Simulation summary

the reaction Ta(CH3)3Cl2* → Ta(CH2)(CH3)2Cl2* + H* on N-terminated ε-TaN(10-11) | harmonic transition-state theory on rev-vdW-DF2 (remark: this method missed its lab check on barriers; it probably has a faster way to split) | decadic logarithm of the forward rate coefficient in s⁻¹ at 200 °C 9.7 | decadic logarithm of the forward rate coefficient in s⁻¹ at 300 °C 10.3 | decadic logarithm of the forward rate coefficient in s⁻¹ at 400 °C 10.7 | log10 of the reverse rate constant in s⁻¹ at 300 °C, per site at unit coverages -1.8 | reactive sticking coefficient at 300 °C (log10) 0.0
low-density a-InGaZnO$_{4}$ (ρ = 5.53 g/cm³), O vacancy (charge +1; the missing O was bonded to 2 In and 2 Zn; nearest metals In at 1.9 Å, In at 2.2 Å, Zn at 2.4 Å, Zn at 3.1 Å and Zn at 3.6 Å) | r²SCAN (remark: not checked against measurements; a learned potential made the glass; this form is never the stable one in HSE06) | square root of the second central moment of the full EPR spectrum due to In, Ga and H hyperfine interactions 290.3 mT | standard deviation of the complete electron paramagnetic resonance line shape from hyperfine coupling to all indium, gallium and hydrogen nuclei but the single largest contributor 113.8 mT | spin PR (fraction of the ~170-atom supercell) 0.065
bare Ru(0001), Cl atom (bonded to Si; one of 4 alike) of intact adsorbed Si2Cl6, coverage 0.99 per nm² | RPBE ΔSCF on r²SCAN+rVV10 geometries (remark: its lab check passed, but had no case like this; at best metastable, as a reacted form is lower; a charge-transfer final state, so the main line may lie higher) | binding energy E$_{b}$ of the chlorine 2p3/2 level with respect to the Fermi energy after calibration to one experimental line 200.34 eV
polar orthorhombic (Pca21) Hf$_{0.5}$Zr$_{0.5}$O$_{2}$ with Ti on 6.25% of the cation sites, (001)-oriented film at -3% epitaxial strain, biaxial, one Hf$_{15}$Zr$_{15}$Ti$_{2}$O$_{64}$ special quasirandom structure, uniform switching through the Pbcm phase, oxygen ions passing through the cation planes | PBEsol (remark: the same calculation in r2SCAN+rVV10 missed its lab check; real films switch at far lower fields) | theoretical intrinsic coercivity from the steepest slope of the polarization-reversal path, forward 16.0 MV/cm | E$_{c}$,int from the path's maximum slope, backward direction 15.8 MV/cm
silver incorporated on the molybdenum sublattice at the [1-10]-axis (112) symmetric tilt grain boundary of C11b-phase MoSi$_{2}$, solute concentration per unit boundary area: 4.89 nm⁻² | LAK + Landauer transport (remark: the same calculation in r2SCAN missed its lab check on pure metals' clean boundaries; the solute changed the boundary's structure; may not be converged; sensitive to the cell, as the crystal has few channels) | ΔRA relative to the clean boundary 45.9 fΩ m² | specific resistance (resistance × area) 62.2 fΩ m² | ⟨R⟩, average electron reflection probability 87.9 % | Landauer G/A 0.01412 ×10¹⁵ S/m²
H/Ge(100)-(2×1) at one H per dimer atom, reaction Ge-H* + GeCl4 → Ge-Cl* + GeHCl3, 1.28 nm² periodic slab model | HSE06-D3(BJ)//r²SCAN+rVV10 (remark: not checked against measurements) | energy of the adsorbed products relative to the separated reactants -0.78 eV | reaction energy between isolated reactants and isolated products -0.31 eV | E$_{des}$ of the gaseous product 0.47 eV
uncovered (111) face of platinum, C atom (in C8H10O2Ru; bonded to 3 H and C; one of 2 alike) of the adsorbed product of the step Ru(dmbd)(CO)3 → Ru(dmbd)(CO)2* + CO* (dmbd = 2,3-dimethylbutadiene), 0.94 nm⁻² coverage | RPBE ΔSCF on r²SCAN+rVV10 geometries (remark: its lab check passed, but had no case like this; the program warned about the relaxation's electronic state; the product may have lower forms) | binding energy E$_{b}$ of the carbon 1s level with respect to the Fermi energy after calibration to one experimental line 284.14 eV
an O vacancy with added Cl near the interface of amorphous Al2O3 on amorphous In3GaZn2O8, 0.4 Å into the amorphous Al2O3 from interface 1 | r²SCAN (remark: one site in one model; a lower structure may be missing; not checked against measurements) | energy change on passivation, atoms exchanged with Cl$_{2}$ molecules, Fermi level at midgap of amorphous In$_{3}$GaZn$_{2}$O$_{8}$ (negative if exothermic) -0.44 eV | passivation reaction energy with HCl as source and 1/2 H$_{2}$ as by-product, E$_{F}$ at mid-gap of amorphous In$_{3}$GaZn$_{2}$O$_{8}$ (negative if exothermic) 0.52 eV
AlN in P63mc, ordered alloy with As on 1 of 8 N sites, wurtzite structure, neutral Al8N7As cell of symmetry P3m1, in tension along [0001], other stresses relaxed | r²SCAN (remark: not checked against measurements; earlier instabilities weren't tested) | ideal tensile strength σ$_{ideal}$ at the first Cauchy stress maximum 27.8 GPa | critical engineering strain ε$_{c}$ at peak tensile stress 11.2 % | relative change in ideal tensile strength (ITS) compared with the undoped material -35.0 %
the second transition state in the aqueous cleavage of the Sn-O bond of Sn(OH)3-OIn(OH)2(H2O) (a cluster model of an oxide of In, Ga, Zn or Sn, such as IGZO or ITO) by H3PO4, 3 further explicit waters, etchant at 1 mol/L, a path on which the metal first binds the new group; at this point: Sn-O forms | B3LYP-D4/C-PCM | interatomic distance r(Sn-O) for the bond to the departing group 2.125 Å | absolute value of the imaginary frequency 52 cm⁻¹ | Sn-O distance (forming bond) 2.947 Å | angle between the forming bond and the leaving-group bond 80 deg
Si(100)-(2×1):Cl surface (one Cl per dimer atom) after substitution of F for Cl at 5.1 sites/nm², recoil ejection of SiF from the surface, SiF group with 3 Si–Si bonds to the solid and its Si at 1.93 Å below the outermost atom, launched as a whole with 8.482 eV along the outward normal, 1.18 nm² surface cell, T = 0 K, single trajectory | r²SCAN molecular dynamics | upward displacement of the SiF after 9 fs 0.52 Å | upward displacement of the SiF after 18.85 fs 1.02 Å | upward displacement of the SiF after 30.7 fs 1.51 Å | upward displacement of the SiF after 45.44 fs 2.02 Å | upward displacement of the SiF after 61.2 fs 2.51 Å | upward displacement of the SiF after 80.99 fs 3.04 Å
Rh(111) with an adatom, reaction Rh* + 2 HCOOH(g) → Rh(HCOO)2(g) + H2(g) at the added Rh atom (originally bonded to 3 Rh), 1.55 nm² cell | RPBE//r²SCAN+rVV10 (remark: not checked against measurements; its electronic state is in doubt; r2SCAN+rVV10's magnetism here may be an artefact) | overall reaction energy, normalised to the number of atoms removed 1.48 eV
an isolated pair of neutral Mg and V atoms, lowest electronic state found, relative to the separate atoms | scalar-relativistic PBE0 (remark: not checked against measurements) | interaction energy ΔE$_{int}$ at 1.6 Å 6.538 eV | interaction energy ΔE$_{int}$ at 1.8 Å 3.350 eV | interaction energy ΔE$_{int}$ at 2 Å 1.585 eV | interaction energy ΔE$_{int}$ at 2.2 Å 0.472 eV | interaction energy ΔE$_{int}$ at 2.4 Å -0.111 eV | interaction energy ΔE$_{int}$ at 2.6 Å -0.379 eV
gaseous InH2Et⁻, doublet, anion of: ethyldihydridoindium | ωB97X-D3(BJ) | centre-to-ligand In–H distance 1.794 Å | centre-to-ligand In–C distance 2.227 Å | C–In–H interatomic angle 109 deg | θ_H-In-H 110 deg
bare Cu(111), Al atom (bonded to 2 C, and to 3 Cu of the surface) of intact adsorbed AlHMe2, coverage 1.14 per nm² | PBEsol ΔSCF on r²SCAN+rVV10 geometries (remark: its lab check passed, but had no case like this; its calibration, in a metal, may not carry over) | binding energy E$_{b}$ of the aluminum 2p3/2 level with respect to the Fermi energy after calibration to one experimental line 72.25 eV
unsupported (111) nanosheet comprising 8 cationic layers of m-HfO$_{2}$ (P21/c), 49 Å² surface cell, 4 H$_{2}$O added to each of the top and bottom faces | one-shot HSE06 on r²SCAN+rVV10 orbitals and geometries (remark: not checked against measurements; sensitive to the arrangement of H; the k-mesh can miss a band edge) | IP (average of both sides) 7.05 eV | E$_{vac}$ − E$_{CBM}$ averaged over both faces 1.23 eV | computed VBM–CBM gap (counting any surface states) 5.8 eV